a-InGaZnO4 (cooling rate 3 K/ps), 24 In atoms, defect-free, quenched sample 5 by r2SCAN (remark: not checked against measurements; a learned potential made the glass) -> standard deviation over atoms of the initial-state In 1s shift 0.31 eV, lowest initial-state In 1s binding-energy shift (relative to their mean) -0.67 eV, highest initial-state In 1s binding-energy shift (relative to their mean) 0.79 eV
amorphous In-Ga-Zn oxide (In:Ga:Zn = 4:1:1), 48 In atoms, defect-free, quenched sample 1 by r2SCAN (remark: not checked against measurements; a learned potential made the glass) -> standard deviation over atoms of the initial-state In 1s shift 0.29 eV, lowest initial-state In 1s binding-energy shift (relative to their mean) -0.62 eV, highest initial-state In 1s binding-energy shift (relative to their mean) 0.69 eV
amorphous form of In2O3, 72 In atoms, defect-free, quenched sample 1 by r2SCAN (remark: not checked against measurements; a learned potential made the glass) -> standard deviation over atoms of the initial-state In 1s shift 0.20 eV, lowest initial-state In 1s binding-energy shift (relative to their mean) -0.47 eV, highest initial-state In 1s binding-energy shift (relative to their mean) 0.43 eV
In-Ga-Zn oxide (amorphous, 1:1:4 metal atomic ratio), 12 In atoms, defect-free, quenched sample 4 by r2SCAN (remark: not checked against measurements; a learned potential made the glass) -> standard deviation over atoms of the initial-state In 1s shift 0.25 eV, lowest initial-state In 1s binding-energy shift (relative to their mean) -0.42 eV, highest initial-state In 1s binding-energy shift (relative to their mean) 0.38 eV
amorphous In-Ga-Zn oxide (In:Ga:Zn = 1:2:1), 18 In atoms, defect-free, quenched sample 2 by r2SCAN (remark: not checked against measurements; a learned potential made the glass) -> standard deviation over atoms of the initial-state In 1s shift 0.24 eV, lowest initial-state In 1s binding-energy shift (relative to their mean) -0.74 eV, highest initial-state In 1s binding-energy shift (relative to their mean) 0.35 eV
amorphous In-Ga-Zn oxide (In:Ga:Zn = 2:1:2), 28 In atoms, defect-free, quenched sample 3 by r2SCAN (remark: not checked against measurements; a learned potential made the glass) -> standard deviation over atoms of the initial-state In 1s shift 0.25 eV, lowest initial-state In 1s binding-energy shift (relative to their mean) -0.55 eV, highest initial-state In 1s binding-energy shift (relative to their mean) 0.42 eV
In-Ga-Zn oxide (amorphous, 4:2:3 metal atomic ratio), 32 In atoms, defect-free, quenched sample 5 by r2SCAN (remark: not checked against measurements; a learned potential made the glass) -> standard deviation over atoms of the initial-state In 1s shift 0.26 eV, lowest initial-state In 1s binding-energy shift (relative to their mean) -0.65 eV, highest initial-state In 1s binding-energy shift (relative to their mean) 0.56 eV
amorphous In-Ga oxide (In:Ga = 3:1), 54 In atoms, defect-free, quenched sample 4 by r2SCAN (remark: not checked against measurements; a learned potential made the glass) -> standard deviation over atoms of the initial-state In 1s shift 0.27 eV, lowest initial-state In 1s binding-energy shift (relative to their mean) -0.91 eV, highest initial-state In 1s binding-energy shift (relative to their mean) 0.57 eV